full-Heusler LiRhGa2, single-crystalline, specularity parameter p = 0, average over crystal orientations by r2SCAN + a Boltzmann size-effect model (remark: not checked against measurements; its bulk resistivity comes from a calculation that missed its lab check) -> square-wire resistivity at 295 K and 5 nm linewidth 32.1 μΩ cm, square-wire resistivity at 295 K and 10 nm linewidth 24.0 μΩ cm, square-wire resistivity at 295 K and 20 nm linewidth 20.1 μΩ cm, square-wire resistivity at 295 K and 50 nm linewidth 17.9 μΩ cm
wurtzite aluminum nitride, substitutional Mg impurity at the Al site, charge 0, spin 1/2, about C3v symmetry, nucleus: Al with 4 N at 1.87 to 1.91 Å, 1.91 Å from the atom with the most spin, mean of 3 alike by r2SCAN on HSE06 geometries (remark: the isotropic part lacks core polarization) -> ²⁷Al isotropic hyperfine coupling constant -22.5 MHz, axial hyperfine coupling constant b of ²⁷Al with A∥ = a + 2b 0.70 MHz